crystal	system	method	remark	stable charge across the gap of In0.5Ga0.5As [e]
As on Ga's site near the interface of Al2O3 on As-terminated In0.5Ga0.5As(001)	8.4 Å into the In0.5Ga0.5As from interface 2, the lower As-terminated (001) face of In0.5Ga0.5As against Al2O3, at a site bonded to 4 As	r2SCAN	one site in one model; shallow levels aren't counted	1